formula & symmetry & functional & result \\
\hline
Zr$_3$CrCo$_8$ & R3m & r²SCAN & average Bader charge of Zr 1.45 e; average Bader charge of Cr 0.47 e; average Bader charge of Co -0.60 e \\
LiAc$_2$NpS$_5$ & Cmc2$_1$ & r²SCAN & average Bader charge of Li 0.88 e; average Bader charge of Ac 2.08 e; average Bader charge of Np 1.86 e; average Bader charge of S -1.38 e \\
Sr2InHfO6 & P21/c & r²SCAN & average Bader charge of Sr 1.63 e; average Bader charge of In 1.98 e; average Bader charge of Hf 2.65 e; average Bader charge of O -1.31 e \\
Na$_4$Ce$_3$SnS$_8$ & R$\bar{3}$m & r²SCAN & average Bader charge of Na 0.87 e; average Bader charge of Ce 1.93 e; average Bader charge of Sn 1.10 e; average Bader charge of S -1.29 e \\
CaFeCmO$_4$ & Cmc2$_1$ & r²SCAN+U & average Bader charge of Ca 1.58 e; average Bader charge of Fe 1.87 e; mean net Bader charge per curium atom 2.07 e; average Bader charge of O -1.38 e \\
Hf2CBi & P63/mmc & r²SCAN & average Bader charge of Hf 1.64 e; average Bader charge of C -2.32 e; average Bader charge of Bi -0.97 e \\
Fr$_2$Ca$_3$I$_8$ & C2/m & r²SCAN+rVV10 & average Bader charge of Fr 0.84 e; average Bader charge of Ca 1.53 e; average Bader charge of I -0.78 e \\
Ni$_2$CuZn$_3$ & P4/mmm & r²SCAN & average Bader charge of Ni -0.24 e; average Bader charge of Cu -0.14 e; average Bader charge of Zn 0.21 e \\